Computed values

Calculations on RuPtAl2 (space group P4/mmm, #123) with r2SCAN meta-GGA yield a volume per atom of 13.6 Å³ per atom.

Calculations on Cu5SbTe2 (space group I4/mmm) with SOGGA (remark: doubtful: it includes the strain energy of another functional's geometry) yield an E_f of 0.02 eV per atom.